Simulation summary

formula, symmetry, system, theory, result
Ba4Si3GeO12, P1, -, rigid-ion Morse (force field), shear modulus (VRH average) 19.95 GPa; E_VRH 50.99 GPa; highest Γ-point phonon frequency of the simulation cell 965.0 1/cm; mixing energy relative to BaGeO3 and BaSiO3 in the P212121 structure 1.500 meV per atom; VRH Poisson's ratio 0.278; longitudinal wave speed cL in a polycrystal 3.819 km s⁻¹
Bi2Sb2SeTe5, "P2/m, #10", "ultrathin sheet, 1 layer", HSE06, theoretical minimum vertical band gap 1.378 eV
Ba4Sr, "I4/m, #87", -, PBE, bulk modulus 18 GPa
CsBrF6, R-3, -, HSE06@PBE, theoretical minimum vertical band gap 5.343 eV